- N2 S1 Zr2 (P-3m1): r²SCAN formation energy -2.0 eV per atom
- Bi2 Br1 Ho1 O4 (P4/mmm): GGA-PBE formation energy -2.0 eV per atom
- La(OH)3·H2O (Pmn2_1): r²SCAN+D4 formation energy -1.8 eV per atom
- stannite copper zinc germanium sulfide: r²SCAN formation energy -0.6 eV per atom
- B4 Ir1 W1 (P-6m2): r²SCAN formation energy -0.2 eV per atom
- Cs4 Gd1 K1 S4 (I-4): GGA-PBE formation energy -1.3 eV per atom
- B2 Br8 S4 (C2/m): r²SCAN+D4 formation energy -0.3 eV per atom
- SrAuP (P63/mmc): r²SCAN+rVV10 formation energy -1.0 eV per atom
- NaCuZr2S5 (C2/m): r²SCAN+rVV10 formation energy -1.5 eV per atom
- Na3Li5Fe4O12 (C2/m): r²SCAN+U formation energy -1.8 eV per atom
- calcium hydrogen difluoride (Ca(HF2)2) (Fddd): r²SCAN formation energy -2.8 eV per atom
- Hf2Zr2Al3 (P6/mmm), no spin: r²SCAN formation energy -0.5 eV per atom
- mercurous chloride (HgCl) (Immm): r²SCAN+rVV10 formation energy -0.7 eV per atom; vs experiment: Hg2Cl2 (I4/mmm): formation enthalpy -265 kJ/mol (298 K)
- Ga1 Ni2 Y6 (Immm): r²SCAN formation energy -0.3 eV per atom
- Cs2 Fe1 O5 P1 (Ama2): r²SCAN+U formation energy -2.3 eV per atom
- I1 Na1 Ni1 O6 (P312): r²SCAN+U formation energy -0.8 eV per atom
- mercury tungstate (HgWO4) (C2/c): r²SCAN formation energy -1.7 eV per atom; vs experiment: formation enthalpy -937 kJ/mol, or -1.62 eV/atom (298 K)
- Fe1 K3 O9 Te2 (P-1): r²SCAN formation energy -1.5 eV per atom
- B2 Gd1 Ir6 Sn1 (P4/mmm): GGA-PBE formation energy -0.3 eV per atom
- F3 O1 W1 (Immm): r²SCAN+rVV10 formation energy -2.6 eV per atom
- Ba1 K2 Mn1 O9 Ru2 (R-3m): r²SCAN+U formation energy -1.8 eV per atom
- Co2 La1 Pt3 (P6/mmm): GGA-PBE formation energy -0.5 eV per atom
- NaCuV2O6 (I222): r²SCAN formation energy -2.2 eV per atom
- Hf2 Mo2 Ti1 V1 (P222_1): GGA-PBE formation energy -0.1 eV per atom